DFT results

crystal, symmetry, system, theory, remark, result
C, Fd-3m, "B on C's site next to Si on C's site, charge 0, spin 1/2, about C3v symmetry, nucleus: Si with 3 C at 1.73 Å and 1 B at 1.83 Å, part of the defect, 1.83 Å from the atom with the most spin", DD-PBE0 on HSE06 geometries, -, spin-up minus spin-down electron count in the atom's Voronoi cell 0.184 electrons
reduced-density amorphous InGaZnO4 (ρ = 5.24 g cm⁻³), -, "In atom (neighbours O at 2.08, 2.08, 2.09, 2.20 and 2.28 Å; nearest metal Zn at 3.09 Å; 4.31 Å from the defect) at an O vacancy holding one H (charge 0; as H on metal; the missing O was bonded to 2 In and 2 Zn; nearest metals In at 2.0 Å, Zn at 2.2 Å, Zn at 2.2 Å, In at 2.2 Å and Ga at 2.7 Å)", r2SCAN, not checked against measurements; a learned potential made the glass; it may ionize in a larger cell; this method's Ga and In couplings were 30 to 70% too small in two measured radicals; the isotropic part lacks core polarization; this form is never the stable one in HSE06, ¹¹⁵In isotropic hyperfine coupling constant 146 MHz; smallest-magnitude principal value of the ¹¹⁵In hyperfine tensor 141 MHz; middle eigenvalue of the In-115 hyperfine matrix (ordered by magnitude) 142 MHz; largest-magnitude eigenvalue of the In-115 hyperfine matrix 154 MHz
α-quartz GeO2, P3_121, "hafnium-for-germanium substitution complexed with hydrogen in an interstitial position (Hf_Ge–H_i), charge 0, spin 1/2, about C1 symmetry, nucleus: Hf with 4 O at 1.91 to 2.02 Å, part of the defect, 3.07 Å from the atom with the most spin", HSE06, this charge is never the stable one, spin-up minus spin-down electron count in the atom's Voronoi cell 0.057 electrons; atomic s spin population ρs (PAW sphere) 0.001 electrons; p-projected spin magnetization within the atom's PAW sphere 0.003 electrons; d contribution to the site's PAW-sphere spin magnetisation 0.009 electrons
monoclinic ZrO2, -, "lanthanum-for-zirconium substitution (LaZr), charge +2, spin 3/2, about C1 symmetry, nucleus: Zr with 7 O at 2.01 to 2.35 Å, 7.51 Å from the atom with the most spin", HSE06, "a lower, rearranged state exists; the isotropic part is numerically unsure by about 3 MHz; the isotropic part lacks core polarization", A(⁹¹Zr) principal value (smallest in magnitude) 4.20 MHz; zirconium-91 principal hyperfine coupling (intermediate in magnitude) 5.25 MHz; ⁹¹Zr hyperfine interaction tensor eigenvalue of greatest magnitude 5.76 MHz